Simulation summary

amorphous SiO$_2$ with a methylated surface, used as a model of SiOCH, having 2.8 Si-CH$_3$ and 1.4 OH per square nanometer, bis(ethylcyclopentadienyl)ruthenium adsorbed on a full inhibitor layer of benzoic acid (bound by PhCOOH + OH* → C7H5O2* + H2O; 0.7 per nm²), slab cell with a surface area of 1.45 nm² by transition-state theory on ωB97M-V//r²SCAN+rVV10 (remark: not checked against measurements; one patch of a glass that a learned potential made; the slab may have a lower form; with estimated vibrations) => Arrhenius activation energy of molecular desorption at 250 °C 0.80 eV, log10 k$_{des}$ (k$_{des}$ in s⁻¹) for desorption of the intact molecule at 150 °C 8.7, log10 k$_{des}$ (k$_{des}$ in s⁻¹) for desorption of the intact molecule at 250 °C 10.5, log10 k$_{des}$ (k$_{des}$ in s⁻¹) for desorption of the intact molecule at 350 °C 11.8
amorphous Si$_3$N$_4$ with 4.3×10¹⁴ cm⁻² NH$_2$ and 4.3×10¹⁴ cm⁻² NH, HfCl4 adsorbed on a full inhibitor layer of acetic acid (bound by AcOH + NH2* → C2H3O2* + NH3; 4.3 per nm²), less one molecule per cell,, slab cell with a surface area of 1.16 nm² by transition-state theory on r²SCAN+rVV10 (remark: not checked against measurements; one patch of a glass that a learned potential made; the slab has a lower form; with estimated vibrations) => Arrhenius activation energy of molecular desorption at 250 °C 2.10 eV, log10 of the attempt frequency for molecular desorption in s⁻¹ at 250 °C 17.1, log10 k$_{des}$ (k$_{des}$ in s⁻¹) for desorption of the intact molecule at 150 °C -7.9, log10 k$_{des}$ (k$_{des}$ in s⁻¹) for desorption of the intact molecule at 250 °C -3.1, log10 k$_{des}$ (k$_{des}$ in s⁻¹) for desorption of the intact molecule at 350 °C 0.1